Calculated properties

formula & system & functional & remark & result \\
\hline
amorphous In-Ga-Zn oxide (In:Ga:Zn = 2:1:2) & Ga atom (bonded to 4 O; 2.69 Å from the defect) at interstitial H (charge +1; as a hydroxyl; nearest metals In at 2.6 Å, Zn at 2.7 Å, In at 2.7 Å, Ga at 2.7 Å and In at 3.0 Å) & r2SCAN meta-GGA & such values missed their lab check; a learned potential made the glass & quadrupole coupling C_Q of ⁷¹Ga 19.2 MHz; field-gradient asymmetry η 0.03 \\
a-InGaO (In:Ga = 1:5) & Ga atom (bonded to 5 O at 1.89 to 1.98 Å), defect-free, quenched sample 7 & r2SCAN meta-GGA & such values missed their lab check; a learned potential made the glass & quadrupole coupling C_Q of ⁷¹Ga -17.0 MHz; field-gradient asymmetry η 0.57 \\
amorphous In-Ga-Zn-O (In:Ga:Zn = 1:2:1) & Ga atom (bonded to 4 O; 3.06 Å from the defect) at an O vacancy (charge +2; the missing O was bonded to 1 In, 1 Ga and 1 Zn; nearest metals Zn at 2.4 Å, Ga at 2.8 Å, In at 2.9 Å, Ga at 3.1 Å and Ga at 3.2 Å) & LAK on r2SCAN geometries & such values missed their lab check; a learned potential made the glass; the sign means little, as η is near 1 & quadrupole coupling C_Q of ⁷¹Ga -16.0 MHz \\
amorphous In-Ga-Zn-O (In:Ga:Zn = 2:3:1) & Ga atom (bonded to 5 O; 2.64 Å from the defect) at interstitial H (charge -1; as a hydroxyl; nearest metals Zn at 2.4 Å, Ga at 2.6 Å, In at 2.7 Å, In at 2.8 Å and Ga at 3.0 Å) & HSE06 on r2SCAN geometries & such values missed their lab check; a learned potential made the glass; it may ionize in a larger cell; metals trap two of the electrons, and in HSE06 such forms are almost never as stable as charge +1; the sign means little, as η is near 1 & quadrupole coupling C_Q of ⁷¹Ga -11.3 MHz \\
a-GaZnO (Ga:Zn = 2:1) & Ga atom (neighbours O at 1.82, 1.83 and 1.86 Å; H at 1.60 Å; nearest metal Ga at 2.95 Å; 1.6 Å from the defect) at an O vacancy holding two H (charge 0; as two H on metals; the missing O was bonded to 2 Ga and 1 Zn; nearest metals Ga at 1.7 Å, Ga at 1.9 Å, Zn at 2.0 Å, Zn at 3.0 Å and Ga at 3.1 Å) & HSE06 on r2SCAN geometries & such values missed their lab check; a learned potential made the glass & quadrupole coupling C_Q of ⁷¹Ga 10.9 MHz; field-gradient asymmetry η 0.81 \\
a-GaZnO (Ga:Zn = 1:2) & Ga atom (bonded to 4 O at 1.84 to 1.91 Å), defect-free, quenched sample 5 & r2SCAN meta-GGA & such values missed their lab check; a learned potential made the glass; the sign means little, as η is near 1 & quadrupole coupling C_Q of ⁷¹Ga 15.2 MHz; field-gradient asymmetry η 0.97 \\
amorphous Ga-Zn oxide (Ga:Zn = 5:1) & Ga atom (bonded to 4 O; 3.88 Å from the defect) at interstitial H (charge -1; as a hydroxyl; nearest metals Ga at 2.3 Å, Zn at 2.4 Å, Ga at 2.6 Å, Ga at 3.1 Å and Zn at 3.2 Å) & HSE06 on r2SCAN geometries & such values missed their lab check; a learned potential made the glass; metals trap two of the electrons & quadrupole coupling C_Q of ⁷¹Ga 16.7 MHz \\
amorphous In-Ga-Zn-O (In:Ga:Zn = 1:4:1) & Ga atom (bonded to 5 O; to 6 O without the defect; 2.21 Å from the defect) at an O vacancy holding two H (charge +2; as one H on metal and a hydroxyl; the missing O was bonded to 1 In, 1 Ga and 2 Zn; nearest metals Zn at 1.9 Å, Zn at 2.0 Å, Ga at 2.2 Å, In at 2.4 Å and Ga at 3.5 Å) & r2SCAN meta-GGA & such values missed their lab check; a learned potential made the glass; the structure isn't a minimum in HSE06 & quadrupole coupling C_Q of ⁷¹Ga 8.2 MHz; field-gradient asymmetry η 0.78 \\
a-GaZnO (Ga:Zn = 1:5) & Ga atom (bonded to 4 O at 1.82 to 1.88 Å), defect-free, quenched sample 4 & r2SCAN meta-GGA & such values missed their lab check; a learned potential made the glass & quadrupole coupling C_Q of ⁷¹Ga 9.6 MHz; field-gradient asymmetry η 0.47 \\
a-InGaO (In:Ga = 1:2) & Ga atom (with a share of the trapped electrons; neighbours O at 1.87, 1.88 and 1.90 Å; nearest metal In at 2.51 Å; 2.92 Å from the defect) at an O vacancy holding one H (charge -1; as H on metal; the missing O was bonded to 3 Ga; nearest metals Ga at 1.6 Å, Ga at 2.1 Å, Ga at 2.9 Å, In at 3.1 Å and In at 3.4 Å) & HSE06 on r2SCAN geometries & such values missed their lab check; a learned potential made the glass; metals trap two of the electrons, and in HSE06 such forms are almost never as stable as charge +1; includes a lasting rearrangement of the glass; the sign means little, as η is near 1 & quadrupole coupling C_Q of ⁷¹Ga 14.9 MHz; field-gradient asymmetry η 0.98 \\
amorphous In-Ga-Zn-O (In:Ga:Zn = 1:3:2) & Ga atom (bonded to 5 O; to 4 O without the defect; 2.81 Å from the defect) at an O vacancy (charge +2; the missing O was bonded to 1 In and 2 Ga; nearest metals In at 2.2 Å, Ga at 2.4 Å, Ga at 2.8 Å, Ga at 2.9 Å and Zn at 3.0 Å) & LAK on r2SCAN geometries & such values missed their lab check; a learned potential made the glass; the sign means little, as η is near 1 & quadrupole coupling C_Q of ⁷¹Ga 14.0 MHz \\
amorphous Ga2O3 & Ga atom (bonded to 4 O at 1.84 to 1.90 Å) (the lower in coupling of 2 such), defect-free, quenched sample 7 & HSE06 on r2SCAN geometries & such values missed their lab check; a learned potential made the glass; the sign means little, as η is near 1 & quadrupole coupling C_Q of ⁷¹Ga -15.2 MHz \\
amorphous In-Ga oxide (In:Ga = 2:1) & Ga atom (bonded to 4 O; 2.54 Å from the defect) at interstitial H (charge -1; as H on metal; nearest metals In at 1.8 Å, In at 2.3 Å, Ga at 2.5 Å, In at 3.2 Å and Ga at 3.5 Å) & r2SCAN meta-GGA & such values missed their lab check; a learned potential made the glass; usually not the lowest form at this charge & quadrupole coupling C_Q of ⁷¹Ga 18.8 MHz; field-gradient asymmetry η 0.10 \\
amorphous In-Ga-Zn oxide (In:Ga:Zn = 3:2:1) & Ga atom (bonded to 5 O; 2.92 Å from the defect) at interstitial H (charge -1; as H on metal; nearest metals In at 1.8 Å, In at 1.9 Å, Ga at 2.9 Å, Ga at 3.0 Å and Ga at 3.1 Å) & r2SCAN meta-GGA & such values missed their lab check; a learned potential made the glass; usually not the lowest form at this charge; includes a lasting rearrangement of the glass & quadrupole coupling C_Q of ⁷¹Ga -8.1 MHz; field-gradient asymmetry η 0.20 \\
a-GaZnO (Ga:Zn = 1:1) & Ga atom (bonded to 4 O; 3.52 Å from the defect) at an O vacancy with one H 2.5 Å away (charge -1; as H on metal; the missing O was bonded to 1 Ga and 2 Zn; the metals nearest to the vacant site are Ga at 1.6 Å, Zn at 1.7 Å, Zn at 2.2 Å, Ga at 2.9 Å and Ga at 3.3 Å) & LAK on r2SCAN geometries & such values missed their lab check; a learned potential made the glass; metals trap two of the electrons & quadrupole coupling C_Q of ⁷¹Ga 13.8 MHz \\
amorphous In-Ga-Zn-O (In:Ga:Zn = 10:1:1) & Ga atom (bonded to 4 O; 2.72 Å from the defect) at interstitial H (charge -1; as a hydroxyl; nearest metals Ga at 2.7 Å, Zn at 2.7 Å, In at 2.8 Å, In at 3.0 Å and In at 3.2 Å) & r2SCAN meta-GGA & such values missed their lab check; a learned potential made the glass; it may ionize in a larger cell; metals trap two of the electrons, and in HSE06 such forms are almost never as stable as charge +1; includes a lasting rearrangement of the glass & quadrupole coupling C_Q of ⁷¹Ga -11.9 MHz; field-gradient asymmetry η 0.83 \\